When one impact of a neutral 35 eV Ar atom on Mo(110)-(2×1)-O, 0.5 ML O in threefold hollow sites (incident along the normal, aimed at a point 0.1 Å from the middle of the widest gap between the top atoms, on a line that passes 1.57 Å from Mo 0.1 Å below the top and 1.60 Å from Mo 0.1 Å below the top, slab at 0 K, depths below the host's highest atom, negative above it) is calculated with r²SCAN molecular dynamics (remark: one trajectory, not a mean), the distance from the projectile to its nearest atom (at 36.5 fs) is 1.79 Å, the distance from the projectile to its nearest atom (at 51.4 fs) is 1.77 Å, the distance from the projectile to its nearest atom (at 74.4 fs) is 2.45 Å, the distance from the projectile to its nearest atom (at 104.3 fs) is 2.75 Å, the distance from the projectile to its nearest atom (at 132.5 fs) is 3.03 Å and the distance from the projectile to its nearest atom (at 159.8 fs) is 3.64 Å.

When one impact of a neutral 25 eV Ar atom on aminated monoclinic HfO2(001), with 3.8 bridging NH2 and 3.8 bridging OH per nm², after adding 3.8 HF per nm² (incident along the normal, on a line that passes 0.12 Å from F 0.3 Å above the top and 1.94 Å from Hf 0.8 Å below the top, slab at 0 K, depths below the host's highest atom, negative above it) is calculated with r²SCAN molecular dynamics (remark: one trajectory, not a mean), the distance from the projectile to its nearest atom (at 1.2 fs) is 3.00 Å, the distance from the projectile to its nearest atom (at 7.1 fs) is 2.67 Å, the distance from the projectile to its nearest atom (at 13 fs) is 2.27 Å, the distance from the projectile to its nearest atom (at 19 fs) is 1.71 Å, the distance from the projectile to its nearest atom (at 22.7 fs) is 1.55 Å and the distance from the projectile to its nearest atom (at 29.2 fs) is 1.84 Å.

When one impact of a neutral 15 eV Ar atom on WSe2 monolayer (incident along the normal, aimed at a point 0.1 Å from the highest atom, which is Se, on a line that passes 0.10 Å from Se at the top and 1.81 Å from W 1.7 Å below the top, slab at 0 K, depths below the host's highest atom, negative above it) is calculated with r²SCAN molecular dynamics (remark: one trajectory, not a mean), the distance from the projectile to its nearest atom (at 68.4 fs) is 3.57 Å, the distance from the projectile to its nearest atom (at 86.9 fs) is 3.92 Å and the distance from the projectile to its nearest atom (at 105.4 fs) is 4.14 Å.

We ran r²SCAN molecular dynamics on one impact of a neutral 25 eV Ar atom on bare MgO(100) (incident along the normal, on a line that passes 0.62 Å from O at the top and 1.48 Å from Mg at the top, slab at 0 K, depths below the host's highest atom, negative above it) (remark: one trajectory, not a mean) and found that its distance from the projectile to its nearest atom (at 1.2 fs) is 3.82 Å, its distance from the projectile to its nearest atom (at 7.1 fs) is 3.18 Å, its distance from the projectile to its nearest atom (at 13 fs) is 2.55 Å, its distance from the projectile to its nearest atom (at 19.1 fs) is 1.97 Å, its distance from the projectile to its nearest atom (at 26.1 fs) is 1.69 Å and its distance from the projectile to its nearest atom (at 42.1 fs) is 2.09 Å.

We ran r²SCAN molecular dynamics on one impact of a neutral 50 eV Ar atom on TiN(100) surface without adsorbates (incident along the normal, on a line that passes 0.63 Å from N at the top and 1.49 Å from Ti 0.2 Å below the top, slab at 0 K, depths below the host's highest atom, negative above it) (remark: one trajectory, not a mean) and found that its distance from the projectile to its nearest atom (at 24.6 fs) is 1.48 Å, its distance from the projectile to its nearest atom (at 31.9 fs) is 1.85 Å, its distance from the projectile to its nearest atom (at 93 fs) is 2.49 Å, its distance from the projectile to its nearest atom (at 149.4 fs) is 2.41 Å, its distance from the projectile to its nearest atom (at 174.8 fs) is 2.45 Å and its distance from the projectile to its nearest atom (at 204.8 fs) is 4.00 Å.

We ran r²SCAN molecular dynamics on one impact of a neutral 35 eV Ar atom on bare amorphous Al2O3 (incident along the normal, aimed at a point 0.1 Å from the highest Al atom, on a line that passes 0.10 Å from Al 0.5 Å below the top and 1.69 Å from O at the top, slab at 0 K, depths below the host's highest atom, negative above it) (remark: one trajectory, not a mean; a learned potential made the glass) and found that its distance from the projectile to its nearest atom (at 71.3 fs) is 3.21 Å, its distance from the projectile to its nearest atom (at 95.1 fs) is 3.18 Å and its distance from the projectile to its nearest atom (at 120.7 fs) is 3.53 Å.